Computed values

We ran r2SCAN molecular dynamics on the recoil ejection of SiBr from the surface of clean Si(100)-p(2×2) buckled-dimer surface after addition of 3.4 HBr per nm² (19.03 eV of recoil energy imparted along the outward normal to the entire SiBr moiety, attached via 3 Si–Si bonds with its Si lying 2.07 Å beneath the topmost atom, 1.18 nm² simulation cell, 0 K, single run) and found that its magnetic moment summed over the atomic spheres of the SiBr at 72.39 fs is 0.00 μB, its magnetic moment summed over the atomic spheres of the SiBr at 84.35 fs is 0.00 μB, its magnetic moment summed over the atomic spheres of the SiBr at 96.89 fs is 0.06 μB, its magnetic moment summed over the atomic spheres of the SiBr at 109.94 fs is 0.08 μB and its magnetic moment summed over the atomic spheres of the SiBr at 123.14 fs is 0.09 μB.